According to HISS, C on Si's site near the interface of nitrided SiO2 on 4H-SiC(11-20) (3.7 Å into the 4H-SiC from interface 1, at a site bonded to 4 C) (remark: one site in one model; one charge is only metastable; the same calculation in HSE06 missed its lab check) has a position of the -1/-2 charge transition level relative to the valence-band maximum of 4H-SiC of 3.89 eV.